Formula	Space group	Functional	Remark	Result	observed
MgIn4S7 (magnesium indium sulfide)	P-3m1	r²SCAN+rVV10	-	electron mass (in the ab plane) 0.31 m_e; electron mass (along c) 4.5 m_e	-
Rb2DyErSe4 (rubidium dysprosium erbium selenide)	P2/m	r²SCAN+rVV10 shifted to the HSE06 gap	4f levels left out	computed onset above band gap 0.79 eV; onset of direct absorption at 10 per μm 3.58 eV; direct absorption at 589 nm 0.00 per μm; efficiency of an ideal solar cell 0.5 μm thick by direct absorption 1.1 %	-
NiCr11S16 (nickel chromium sulfide)	P-1	r²SCAN	-	log moment slope with log volume 0.47; hydrostatic bulk modulus 80.0 GPa	-
Ca2MnCr2O8·2H2O	P-1	r²SCAN+U	-	volume 10.7 Å³ per atom	-
C9H6OS	Pc	r²SCAN+rVV10	-	quadrupole coupling size (S) 27.6 MHz; highest NQR line (S) 15.1 MHz	-
intermetallic Ni2Pt	Immm	r²SCAN	-	permittivity at 633 nm (ε1) -17; permittivity at 633 nm (ε2) 25	-
Rb2NaBiF6	Fm-3m	r²SCAN	-	field gradient Vzz (Rb) 0.00 ×10²¹ V/m²; field gradient Vzz (Na) 0.00 ×10²¹ V/m²; field gradient Vzz (Bi) 0.00 ×10²¹ V/m²; field gradient Vzz (F) 3.71 ×10²¹ V/m²; field gradient's asymmetry (F) 0.00	-
intermetallic WCuAl2	Cmmm	r²SCAN	-	elastic constant (C11) 292 GPa; elastic constant (C12) 157 GPa; elastic constant (C13) 51.2 GPa; elastic constant (C22) 186 GPa; elastic constant (C23) 139 GPa; elastic constant (C33) 366 GPa	-
TmI3 (thulium iodide)	C2/m	r²SCAN+rVV10	4f levels left out	energy above hull 0.0 meV/atom; density 5.53 g/cm³; formation energy with spin-orbit coupling -1.572 eV/atom	TmI3 (R-3): formation enthalpy = -143.8 kcal/mol (single crystal, 298 K); TmI3 (trigonal, R-3): density = 5.6 g/cm³
intermetallic MgAuZn2	Pmmn	r²SCAN	-	absorption of a small sphere in water (400 to 700 nm) 9.7 μm²/μm³; absorption of a small sphere in water (700 to 1350 nm) 3.7 μm²/μm³	-
V12CuGe3 (vanadium copper germanide)	Pmmm	r²SCAN	-	plasma frequency 1.87 eV; rms Fermi velocity 1.30 ×10⁵ m/s; resistivity times mean free path 19.9 ×10⁻¹⁶ Ω m²; lowest plasma frequency 1.77 eV; highest plasma frequency 1.98 eV; resistivity times mean free path along best axis 18.5 ×10⁻¹⁶ Ω m²	-
intermetallic Sc2Ni3Rh3	Pmmm	r²SCAN	-	nearest neighbours (Ni–Ni) 2.63 Å; nearest neighbours (Ni–Rh) 2.65 Å; nearest neighbours (Sc–Rh) 2.65 Å	-
Rb2HoBiS4 (rubidium holmium bismuth sulfide)	P2/m	HSE06	4f levels left out	computed least direct gap 2.98 eV	-
Sc2Mg3Zn3	Pm	r²SCAN	-	permittivity at 633 nm (ε1) -5.7; permittivity at 633 nm (ε2) 17	-
CaSn(PO4)2	C2/m	r²SCAN	-	shear modulus 52.9 GPa; Young's modulus 129 GPa; Poisson ratio 0.22; density 3.83 g/cm³; hydrostatic bulk modulus 67.9 GPa; universal anisotropy index 0.86	-
PtCrRhO6	P-31c	r²SCAN	-	magnetisation 0.13 T; spin polarisation at Fermi level 100 %	-
intermetallic Sc4Pt2Cu3	P-3m1	r²SCAN	-	mean Bader basin volume (Sc) 11.0 Å³; mean Bader basin volume (Pt) 28.0 Å³; mean Bader basin volume (Cu) 18.0 Å³	-
Eu2Re6S11 (europium rhenium sulfide)	R-3c	r²SCAN	-	quadrupole coupling size (Re) 456 MHz; highest NQR line (Re) 131 MHz	-
MnFe5Ge3 (manganese iron germanide)	P-31m	r²SCAN	-	nearest neighbours (Fe–Ge) 2.38 Å; nearest neighbours (Fe–Fe) 2.57 Å; nearest neighbours (Mn–Mn) 2.57 Å	-
Mn2WSi (manganese tungsten silicide)	P4/mmm	r²SCAN	-	absorption of a small sphere in water (400 to 700 nm) 8.7 μm²/μm³; absorption of a small sphere in water (700 to 1350 nm) 2.3 μm²/μm³	-
MnCo4Ge6 (manganese cobalt germanide)	I-42m	r²SCAN	-	formation energy -0.07 eV per atom	-
intermetallic Sc4Mg5Ag2	P2/m	r²SCAN	-	unscreened plasma energy of free electrons 3.27 eV; least unscreened plasma energy over polarisations 2.72 eV; lowest plasmon 11.33 eV; plasmonic quality −ε1/ε2 at 633 nm 0.60; sunlight absorbed by an opaque piece 34 %; daylight through a 10 nm film 33 %	-
Ba2ZrTaS6 (barium zirconium tantalum sulfide)	R-3m	r²SCAN	-	formation energy -1.91 eV per atom	-
intermetallic Ti2NiGa	P4/mmm	r²SCAN	-	nearest neighbours (Ti–Ni) 2.62 Å; nearest neighbours (Ga–Ga) 2.76 Å	-